DFT results

With r2SCAN+rVV10, we obtain for Al4C3(0001) [R-3m]/SrTiO3(100) [Pm-3m] a work of separation of 1.61 J/m², a shortest distance across of 1.91 Å and an interface dipole of -0.275 eV.

With r2SCAN+rVV10, we obtain for NaI(100) [Fm-3m]/P(010) [Cmce] a work of separation of 0.255 J/m², a shortest distance across of 3.62 Å and an interface dipole of -0.0875 eV.

Calculations on two-layer LiClO2 with r2SCAN+rVV10 yield a work of separation of 0.286 J/m², a shear stiffness of 31.4 GPa/nm and a gap between the layers' outermost nuclei of 1.29 Å.

With r2SCAN+rVV10, we obtain for TaS2(0001) [P63/mmc]/PtIn2(111) [Fm-3m] a work of separation of 1.07 J/m², a shortest distance across of 2.56 Å and a contact potential of 1.91 eV.

Calculations on HfW2(100) [Fd-3m]/HfZrO4(001) [P-1] [baddeleyite (001)] with r2SCAN+rVV10 (remark: this method failed a lab check: work of separation) yield a work of separation of 3.00 J/m².

With r2SCAN+rVV10, we obtain for Fm-3m CdF2(110) on P42/mnm ZnF2(100), fit 3 a work of separation of 0.797 J/m², a shortest distance across of 2.01 Å and an interface dipole of -2.35 eV.

Calculations on the Nb(110)–TaN-terminated ε-Fe2N-type Ta2N(−12−11) interface with r2SCAN+rVV10 yield a work of separation of 4.19 J/m², a work of adhesion (at most twice the metal's surface energy) of 4.19 J/m², a contact angle of 46.4 degrees and a spacing of 2.17 Å.

With r2SCAN+rVV10, we obtain for the Sb(0001)–TaN(10−10) (tungsten carbide type) interface a work of separation of 0.460 J/m², a work of adhesion (at most twice the metal's surface energy) of 0.456 J/m², a contact angle of 58.8 degrees and a spacing of 2.92 Å.

With r2SCAN+rVV10, we obtain for SrF2(111) [Fm-3m]/Bi2Se3(0001) [R-3m] a work of separation of 0.284 J/m², a shortest distance across of 3.41 Å and an interface dipole of 0.290 eV.

With r2SCAN+rVV10, we obtain for TiB2(10-11) [P6/mmm]/Au(111) [Fm-3m] a work of separation of 2.64 J/m², a shortest distance across of 2.16 Å and a contact potential of -0.605 eV.

With r2SCAN+rVV10, we obtain for MgAl2O4(111) [Fd-3m]/Sr3V2O8(0001) [R-3m] a work of separation of 2.73 J/m², a shortest distance across of 1.85 Å and an interface dipole of 0.876 eV.

With r2SCAN+rVV10, we obtain for SiGe(110) [F-43m]/CdTe(110) [F-43m] a work of separation of 1.11 J/m², a shortest distance across of 2.52 Å and an interface dipole of 0.808 eV.

With r2SCAN+rVV10, we obtain for AlN(0001)A [P63mc]/MoS2(0001) [R3m] a work of separation of 0.759 J/m², a shortest distance across of 2.54 Å and an interface dipole of -0.0458 eV.

Calculations on ZnS(110) [F-43m]/CuAlS2(110) [I-42d] with r2SCAN+rVV10 yield a work of separation of 1.42 J/m², a shortest distance across of 2.26 Å and an interface dipole of -0.293 eV.

With r2SCAN+rVV10, we obtain for NaCl(100) [Fm-3m]/BaO(100) [Fm-3m], coincidence cell 2 a work of separation of 0.273 J/m², a shortest distance across of 2.38 Å and an interface dipole of 0.686 eV.

With r2SCAN+rVV10, we obtain for Fm-3m Mg2Si(111) on Fm-3m Mg2Ge(111) a work of separation of 1.52 J/m², a shortest distance across of 2.73 Å and an interface dipole of -0.0463 eV.